r2SCAN meta-GGA gives a Ga atom (bonded to 4 O at 1.82 to 1.88 Å) (the lower in coupling of 2 such) in low-density amorphous structure of InGaZnO4 at 5.24 grams per cubic centimetre (no defects, quench #7) (remark: such values missed their lab check; a learned potential made the glass) a quadrupole interaction constant C_Q of the ⁷¹Ga nucleus of -12.4 MHz and an EFG tensor asymmetry of 0.80.